First-principles data

r2SCAN+rVV10 shifted to the HSE06 gap predicts that ClCs4F2H (space group P2/m) has a refractive index at 589 nm (along b) of 1.62, a refractive index at 589 nm (along a) of 1.62 and a refractive index at 589 nm (perpendicular to the ab plane) of 1.63.

DFT (r2SCAN) predicts that the 193Ir Mössbauer spectrum of PuIr6Si4 (space group P-6m2) has a mean isomer shift against Ir metal of -0.52 mm/s.

r2SCAN+rVV10 gives Br4KNa2Rb (space group P2/m) an energy above hull of 24 meV/atom, a cohesive energy of 3.11 eV/atom and a density of 3.26 g/cm³.

DFT (r2SCAN) gives AlMnSc (space group Amm2) a mean Bader charge (Sc) of 1.41 e, a mean Bader charge (Mn) of -0.90 e and a mean Bader charge (Al) of -0.51 e.